Calculated properties

HSE06+D3 run on SiSSe (space group P21/c), -1% uniaxial strain along [001] finished: calculated band gap = 3.9 eV
hybrid DFT (HSE06) run on As4Hf5 (space group I4/m, no. 87) finished: calculated band gap = 0.0 eV
DFT (r2SCAN) run on CoMoRh (space group P21/m, no. 11) finished: calculated band gap = 0.0 eV
HSE06+D3 run on C10H6Ga2F4N4 (space group C2/m, no. 12) finished: calculated band gap = 4.9 eV